Simulation summary

cadmium metastannate (CdSnO<sub>3</sub>) (Cm, monoclinic) / LDA (remark: doubtful: the gap is so narrow that the bands may be inverted) / reciprocal of the direction-averaged inverse hole effective mass 1.638 m₀
tetragonal lead titanate (P4mm, tetragonal), +1.6% biaxial strain in the (110) plane / GGA-PBEsol / reciprocal of the direction-averaged inverse hole effective mass 0.505 m₀ / total energy per atom referenced to zero strain 3.632 meV atom⁻¹ / average of the two in-plane principal stresses (tension taken as positive) 2.874 GPa
MgLu<sub>2</sub>TiO<sub>6</sub> (P4/mmm, tetragonal) / r²SCAN (remark: doubtful) / reciprocal of the direction-averaged inverse hole effective mass 1.229 m₀
Ge5SiN8 (Pm), -2% uniaxial strain along [001] / GGA-PBE (remark: doubtful) / reciprocal of the direction-averaged inverse hole effective mass 1.709 m₀
Al<sub>2</sub>AsPO<sub>8</sub> (P222, orthorhombic), -0.8% biaxial strain in the (100) plane / optB88-vdW (remark: doubtful) / reciprocal of the direction-averaged inverse hole effective mass 4.445 m₀
AsPN<sub>2</sub>I<sub>4</sub> (Cm, monoclinic) / PBE+D3(BJ) / reciprocal of the direction-averaged inverse hole effective mass 1.401 m₀
ScInGa<sub>2</sub>O<sub>6</sub> (R3, rhombohedral) / GGA-PBE (remark: doubtful) / reciprocal of the direction-averaged inverse hole effective mass 2.019 m₀
Mg2HfSiO6 (R3) / PBEsol+U (remark: doubtful) / reciprocal of the direction-averaged inverse hole effective mass 2.977 m₀
NaCuH<sub>2</sub>S<sub>2</sub> (C2, monoclinic) / GGA-PBEsol / reciprocal of the direction-averaged inverse hole effective mass 1.661 m₀
Pb<sub>2</sub>HfSnO<sub>6</sub> (P4/m, tetragonal) / GGA-PBEsol / reciprocal of the direction-averaged inverse hole effective mass 0.525 m₀
Mo<sub>2</sub>S<sub>3</sub>Se (P3m1, trigonal), +3.6% shear strain between [11-20] and [0001] / PBE+D3(BJ) / reciprocal of the direction-averaged inverse hole effective mass 0.782 m₀ / total energy per atom referenced to zero strain 1.507 meV atom⁻¹ / shearing stress (τ) 0.717 GPa
Ga2Al2SbPAs2 (Aem2), -3% biaxial strain in the (010) plane / r²SCAN / reciprocal of the direction-averaged inverse hole effective mass 0.208 m₀ / total energy per atom referenced to zero strain 21.63 meV atom⁻¹ / average of the two in-plane principal stresses (tension taken as positive) -4.962 GPa